Calculated properties

compound; space group; system; theory; result
Zr4CoAg; P4/mmm; -; PBEsol; lowest optical phonon at the zone centre (negative if imaginary) 67.65 cm⁻¹
Ta2W2Al; I4/mmm; on the lattice of Ta2W2Cu; PET-OMat-S (machine-learned potential); lowest optical phonon at the zone centre (negative if imaginary) 99.12 cm⁻¹
Co8N; Fm-3m; using the Mn8N cell parameters; PBEsol; lowest optical phonon at the zone centre (negative if imaginary) 114.4 cm⁻¹
CsRb2BiF6; R3; under biaxial strain of -0.5% in the (0001) plane; r2SCAN; "lowest optical phonon at the zone centre (negative if imaginary) 62.15 cm⁻¹; mean electronic relative permittivity 2.177; long-wavelength refractive index (mean over directions) 1.476; birefringence (extraordinary less ordinary index) -0.016"